First-principles data

β-gallia, Be–Li complex ($\mathrm{Be_{Ga}}$–$\mathrm{Li_{Ga}}$), charge -2, spin 1/2, on the Ga site with 4 O at a mean 1.84 Å and the Ga site with 6 O at a mean 2.00 Å, about C1 symmetry, nucleus: Ga with 4 O at 1.81 to 1.86 Å, 3.37 Å from the atom with the most spin | DD-PBE0 on HSE06 geometries | quadrupole coupling eQVzz/h of ⁶⁹Ga: -20.1 MHz | net spin on the atom (in its Voronoi cell): -0.001 electrons
(0001) surface of β-Si$_3$N$_4$ bearing 6.0 NH$_2$ and 6.0 NH per square nanometer, band of the antisymmetric Si-N stretch of N bonded to Hf and two Si (one mode per cell) at the reacting site before the step N-HfCl2(NH2)* + NH3 → N-HfCl(NH2)2* + HCl (earlier: HfCl4 binds at N-H and loses Cl as HCl, then NH3 replaces the grafted group's Cl with NH2, releasing HCl), 1.5 nm² cell | r2SCAN+rVV10 | mean length of the stretching bonds: 1.697 Å | Cartesian force constant between the bond's two atoms (along the bond): 20.2 eV/Å² | share of the named motion in the band: 69 %
amorphous sp²-BN, reaction B-N + H2S → B-SH + H-N of one molecule with one B-N bond, at one 1.42 Å bond picked as typical, with the attacked B bonded to 3 N, and the leaving N to 3 B at angles of 102° and 115° to the bond | PBE0-D3(BJ) on r2SCAN+rVV10 geometries (remark: barely checked against measurements; the glass is a bond-switching model; probably about 0.2 eV too low, to judge by coupled cluster on molecules; the attacked bond doesn't fully break) | transition-state energy (relative to the free gas and the empty glass): 1.72 eV | activation barrier (from the molecule's lowest state beside the bond): 1.78 eV
α-gallium mononitride, Cd–Zn complex ($\mathrm{Cd_{Ga}}$–$\mathrm{Zn_{Ga}}$), in its lowest form at each charge | DD-r2SCAN (remark: the pair may not be bound; not checked against measurements) | lowest principal value of the elastic dipole (positive if it expands the crystal) (charge -2, Fermi level at the valence band top): 12.8 eV | middle principal value of the elastic dipole (positive if it expands the crystal) (charge -2, Fermi level at the valence band top): 13.0 eV | highest principal value of the elastic dipole (positive if it expands the crystal) (charge -2, Fermi level at the valence band top): 17.6 eV
aqueous conversion of [WO2(C2H2O3)(OH)2]²⁻ (distorted octahedral, singlet, ligand bound by 1 alcohol O and 1 carboxyl O) to [WO3(C2H2O3)(H2O)]²⁻ (octahedral, singlet, ligand bound by 1 alcohol O and 1 carboxyl O), balanced by liquid water; ligand, in any protonation state: glycolate | r2SCAN-D4/SMD//B3LYP-D4 with no outer waters (remark: not checked against measurements) | standard Gibbs energy change at 25 °C: 5.9 kJ/mol
adsorbate-free Si(111)-2×2 with adatoms, reaction SnCl4(g) → SnCl3* + Cl* (dissociative adsorption; SnCl3 goes to the Si rest atom and Cl to the Si adatom) at an adatom and the nearest rest atom (bare Si and bare Si), 1.54 nm² cell | r2SCAN+rVV10 | length of the new Sn-Si bond in the product: 2.57 Å | length of the new Cl-Si bond in the product: 2.06 Å
Mo$_5$Si$_3$ deposition via 5 MoI$_4$(g) + 8 SiH$_3$CH$_3$(g) → Mo$_5$Si$_3$(s) + 5 SiI$_4$(g) + 8 H$_2$(g) + 8 CH$_4$(g) | RPBE//rev-vdW-DF2 (remark: this method missed its lab check, putting depositions too far uphill) | electronic reaction energy: -11.62 eV | reaction free energy with each gas at 1 bar (200 °C): -14.28 eV | reaction free energy with each gas at 1 bar (300 °C): -14.86 eV | reaction free energy with each gas at 1 bar (400 °C): -15.43 eV
rutile germanium oxide, Ir dopant on a Ge site, charge +1, spin 1, about D2h symmetry, nucleus: O with 3 Ge at 1.88 to 1.90 Å, 3.92 Å from the atom with the most spin, mean of 8 alike | hybrid DFT (HSE06) | isotropic ¹⁷O hyperfine coupling a: -0.89 MHz | axial ¹⁷O hyperfine coupling b (A∥ = a + 2b): -0.60 MHz | quadrupole coupling eQVzz/h of ¹⁷O: 7.99 MHz | field-gradient asymmetry η: 0.13 | net spin on the atom (in its Voronoi cell): 0.005 electrons | net p spin on the atom (in its PAW sphere): 0.004 electrons
sphalerite-type AlN with 8.33% Si occupancy of the cation sites and 8.33% C occupancy of the anion sites, stress-free, one quasi-random Al44Si4C4N44 cell | HSE06 on r2SCAN+rVV10 geometries (remark: this method missed its lab check) | computed band gap (counting any defect levels): 3.42 eV
monoclinic HfO$_2$ (P21/c) alloyed with Sr and Ta at 6.25% and 12.5% of the metal sites, respectively, stress-free, one quasi-random Hf26Ta4Sr2O64 cell | DFT (LDA) (remark: not checked against measurements) | mean optical permittivity: 5.07
hydroxylated bixbyite In$_2$O$_3$(111) surface with 3.4 bridging OH groups per nm², surface In atom (bonded to 5 O; 1.5 Å below the adsorbate-free surface's top heavy atom) beside the adsorbed product of the step O-H* + InMe3 → O-InMe2* + CH4, coverage 0.56 per nm² | r2SCAN ΔSCF on r2SCAN+rVV10 geometries (remark: its lab check passed, but had no case like this; the product may have lower forms) | core-level In 3d5/2 binding-energy shift (relative to the substrate's own line): 0.50 eV | initial-state part of the In 3d5/2 shift (relative to the substrate's own line): 0.46 eV | final-state (screening) part of the In 3d5/2 shift (relative to the substrate's own line): 0.04 eV
ZB indium monophosphide, P antisite on the In site, net spin 0 μB at charge +2 and 1 μB at charge +1 | DD-r2SCAN (remark: from an extrapolated curve; such barriers missed their lab check, and real ones can be far lower) | classical capture barrier from the configuration-coordinate curves (electron capture at charge +2): 0.13 eV
initially clean Ru(10$\bar{1}$0) after adsorption of 4.4 Br atoms per nm², reaction 1/2 Br2(g) → Br(surface), 0.92 nm² cell | r2SCAN+rVV10 (remark: this method missed its lab check; r2SCAN+rVV10's magnetism here may be an artefact) | mean reaction energy (from zero up to this coverage): -2.75 eV | mean reaction energy (from 2.2 per nm² up to this coverage): -2.78 eV
reaction SiH$_2$I$_2$* → SiH$_2$I* + I* on Si-terminated NbSi$_2$(10$\bar{1}$2) precovered with 7.8 CH$_3$ per nm², 1.53 nm² cell | r2SCAN+rVV10//rev-vdW-DF2 (remark: the same calculation in rev-vdW-DF2 missed its lab check on clean surfaces' barriers; the saddle has no imaginary mode on a rigid slab; the surface itself rearranges; the layer rearranges into a higher form than its reference, and a lower one may exist; may include a further rebuilding of the surface; any barrier to entering the layer is left out; an earlier saddle may be higher) | energy of the transition state relative to the gas-phase reactant: 0.50 eV
Al/Mo(211) (single adatom) | r2SCAN+rVV10 (remark: this method missed its lab check on metal adatoms; the slab's magnetism may be an artefact) | adsorption energy from the free atom (negative if bound): -4.862 eV
Os on Pt's site in free-standing monolayer 1T-PtS2 | r2SCAN+rVV10 (remark: such values missed their lab check) | transition level above valence band (-1/-2): 2.73 eV | transition level below conduction band (-1/-2): -0.67 eV | transition level relative to the vacuum level (-1/-2): -3.95 eV